DFT results

crystal, symmetry, case, functional, result, measured
InGaNAs, Pmm2, -, PET-OMAD-S (machine-learned potential), shear modulus (VRH average) 37.39 GPa; Young's modulus E in the Hill approximation 98.96 GPa; Poisson's ratio ν_H in the Hill approximation 0.323; Vickers hardness (empirical model) 5.646 GPa; longitudinal wave velocity of the polycrystalline aggregate 4.839 km s⁻¹; S-wave velocity of the polycrystalline material 2.472 km s⁻¹, -
Mg6SnAl, P4/mmm, on the lattice of Mg6GaAl, SevenNet-l3i5 (machine-learned potential), shear modulus (VRH average) 9.26 GPa; Young's modulus E in the Hill approximation 26.20 GPa; elastic modulus C11 68.72 GPa; elastic modulus C12 42.88 GPa; elastic modulus C13 43.03 GPa; elastic modulus C33 67.90 GPa, -
Cu₂NiBa, "R3̄m, no. 166", -, PET-OMat-S (machine-learned potential), shear modulus (VRH average) 19.58 GPa; Young's modulus E in the Hill approximation 52.37 GPa; elastic modulus C11 119.2 GPa; elastic modulus C12 47.83 GPa; elastic modulus C13 23.06 GPa; elastic modulus C33 76.32 GPa, -
ZnAuY₄, "P4/mmm, no. 123", -, MACE-MPA-0 (machine-learned potential), shear modulus (VRH average) 25.29 GPa; Young's modulus E in the Hill approximation 65.38 GPa; elastic modulus C11 86.12 GPa; elastic modulus C12 32.55 GPa; elastic modulus C13 40.62 GPa; elastic modulus C33 73.01 GPa, -
MoRu4Al3, Cmmm, Cmmm order with 42% unlike pairs, PET-MAD-S 1.6 (machine-learned potential), shear modulus (VRH average) 107.4 GPa; Young's modulus E in the Hill approximation 275.0 GPa; highest Gamma-point phonon wavenumber of the calculated cell 368.8 1/cm; ΔE relative to the I4/mmm configuration 13.29 meV per atom; Poisson's ratio ν_H in the Hill approximation 0.280; longitudinal wave velocity of the polycrystalline aggregate 6.315 km s⁻¹, -
Pb₂Rb₂AsP, "R3m, no. 160", -, SevenNet-l3i5 (machine-learned potential), shear modulus (VRH average) 7.12 GPa; Young's modulus E in the Hill approximation 19.07 GPa; elastic modulus C11 35.94 GPa; elastic modulus C12 15.31 GPa; elastic modulus C13 11.65 GPa; elastic modulus C33 29.55 GPa, -
Al₂MgGeO₆, "R3, no. 146", -, rigid-ion Morse (force field), shear modulus (VRH average) 110.1 GPa; Young's modulus E in the Hill approximation 284.7 GPa; elastic modulus C11 413.6 GPa; elastic modulus C12 169.3 GPa; elastic modulus C13 120.7 GPa; elastic modulus C33 415.6 GPa, -
CrCo6Sn, P4/mmm, -, PET-OMat-S (machine-learned potential), shear modulus (VRH average) 104.1 GPa; Young's modulus E in the Hill approximation 256.0 GPa; elastic modulus C11 248.7 GPa; elastic modulus C12 119.8 GPa; elastic modulus C13 107.9 GPa; elastic modulus C33 251.4 GPa, -
CO₂ (carbon dioxide), "P4₂/mnm, no. 136", -, r2SCAN+D3(BJ), shear modulus (VRH average) 4.68 GPa; Young's modulus E in the Hill approximation 12.03 GPa; elastic modulus C11 10.72 GPa; elastic modulus C12 7.89 GPa; elastic modulus C13 8.25 GPa, "CO2 (solid, Pa-3): Young's modulus = 13.12 GPa (80 K)"
TiTaMn4, F-43m, -, SevenNet-0 (machine-learned potential), shear modulus (VRH average) 33.81 GPa; Young's modulus E in the Hill approximation 95.99 GPa; elastic modulus C11 241.8 GPa; elastic modulus C12 177.6 GPa; elastic modulus C44 35.01 GPa; Poisson's ratio ν_H in the Hill approximation 0.420, -
SnInSb, "Cm, no. 8", -, PET-MAD-S 1.6 (machine-learned potential), shear modulus (VRH average) 19.44 GPa; Young's modulus E in the Hill approximation 50.66 GPa; Poisson's ratio ν_H in the Hill approximation 0.303; longitudinal wave velocity of the polycrystalline aggregate 3.132 km s⁻¹; S-wave velocity of the polycrystalline material 1.666 km s⁻¹; elastic Debye temperature θ_D 182.3 K, -
PbCsH, "P2₁/m, no. 11", -, GGA-PBEsol, shear modulus (VRH average) 5.20 GPa; Young's modulus E in the Hill approximation 13.45 GPa; Poisson's ratio ν_H in the Hill approximation 0.293; longitudinal wave velocity of the polycrystalline aggregate 1.794 km s⁻¹; S-wave velocity of the polycrystalline material 0.971 km s⁻¹, -
Al4B3Sb7, Imm2, -, GGA-PBEsol, shear modulus (VRH average) 40.61 GPa; Young's modulus E in the Hill approximation 101.7 GPa; Poisson's ratio ν_H in the Hill approximation 0.252; Vickers hardness (empirical model) 6.133 GPa; longitudinal wave velocity of the polycrystalline aggregate 4.994 km s⁻¹, -
Y₂CaO₄, "Fd3̄m, no. 227", at the lattice parameters of CaLa₂O₄, r²SCAN, shear modulus (VRH average) 44.22 GPa; Young's modulus E in the Hill approximation 105.2 GPa; elastic modulus C11 104.5 GPa; elastic modulus C12 32.27 GPa; elastic modulus C44 50.65 GPa, -
BiLaKCsTe₄, "P2/m, no. 10", -, PET-OMat-S+D3(BJ) (machine-learned potential), shear modulus (VRH average) 14.39 GPa; Young's modulus E in the Hill approximation 36.71 GPa; Poisson's ratio ν_H in the Hill approximation 0.276; longitudinal wave velocity of the polycrystalline aggregate 2.933 km s⁻¹; S-wave velocity of the polycrystalline material 1.632 km s⁻¹; elastic Debye temperature θ_D 158.8 K, -
Al₃Co₂Fe₃, "R3m, no. 160", -, EAM (force field), shear modulus (VRH average) 58.17 GPa; Young's modulus E in the Hill approximation 152.3 GPa; elastic modulus C11 232.5 GPa; elastic modulus C12 96.49 GPa; elastic modulus C13 75.03 GPa; elastic modulus C33 240.2 GPa, -
MnNi6Mg, P-6m2, -, PET-OMat-S (machine-learned potential), shear modulus (VRH average) 68.33 GPa; Young's modulus E in the Hill approximation 177.4 GPa; elastic modulus C11 243.2 GPa; elastic modulus C12 112.4 GPa; elastic modulus C13 78.86 GPa; elastic modulus C33 291.6 GPa, -
NiAg2Cu5, Pmmm, -, PET-OMat-S (machine-learned potential), shear modulus (VRH average) 41.44 GPa; Young's modulus E in the Hill approximation 112.4 GPa; Poisson's ratio ν_H in the Hill approximation 0.356; longitudinal wave velocity of the polycrystalline aggregate 4.462 km s⁻¹; S-wave velocity of the polycrystalline material 2.111 km s⁻¹; elastic Debye temperature θ_D 299.1 K, -
CdCu₄Ti, "F4̄3m, no. 216", at the lattice parameters of ZrCu₄Cd, MACE-MPA-0 (machine-learned potential), shear modulus (VRH average) 42.12 GPa; Young's modulus E in the Hill approximation 108.2 GPa; elastic modulus C11 125.1 GPa; elastic modulus C12 62.49 GPa; elastic modulus C44 51.40 GPa; Poisson's ratio ν_H in the Hill approximation 0.284, -
C₄H₁₄Br₂CoN₂O₆, "P2₁/c, no. 14", -, r²SCAN, shear modulus (VRH average) 6.75 GPa; Young's modulus E in the Hill approximation 17.26 GPa; highest spin moment of any atom 2.637 μB; Poisson's ratio ν_H in the Hill approximation 0.278; longitudinal wave velocity of the polycrystalline aggregate 3.208 km s⁻¹; S-wave velocity of the polycrystalline material 1.778 km s⁻¹, -
MgSrGe₄, "P6/mmm, no. 191", -, PET-OMat-S (machine-learned potential), shear modulus (VRH average) 19.92 GPa; Young's modulus E in the Hill approximation 51.86 GPa; Poisson's ratio ν_H in the Hill approximation 0.301; longitudinal wave velocity of the polycrystalline aggregate 3.728 km s⁻¹; S-wave velocity of the polycrystalline material 1.988 km s⁻¹; elastic Debye temperature θ_D 235.6 K, -
V₂NbZrN₄, "P4/mmm, no. 123", -, PET-OMat-S (machine-learned potential), shear modulus (VRH average) 139.9 GPa; Young's modulus E in the Hill approximation 355.1 GPa; elastic modulus C11 437.0 GPa; elastic modulus C12 228.6 GPa; elastic modulus C13 105.1 GPa; elastic modulus C33 557.0 GPa, -
Mg₂Pb₄Se₅Te, "P3̄m1, no. 164", at the lattice parameters of Pb₄Cd₂Se₅Te, PET-OMat-S (machine-learned potential), shear modulus (VRH average) 21.96 GPa; Young's modulus E in the Hill approximation 56.07 GPa; elastic modulus C11 64.97 GPa; elastic modulus C12 27.02 GPa; elastic modulus C13 30.93 GPa; elastic modulus C33 69.29 GPa, -
Ni₄Au, "Immm, no. 71", -, MACE-MPA-0 (machine-learned potential), shear modulus (VRH average) 66.40 GPa; Young's modulus E in the Hill approximation 177.2 GPa; Poisson's ratio ν_H in the Hill approximation 0.334; longitudinal wave velocity of the polycrystalline aggregate 4.801 km s⁻¹; S-wave velocity of the polycrystalline material 2.396 km s⁻¹; elastic Debye temperature θ_D 345.8 K, -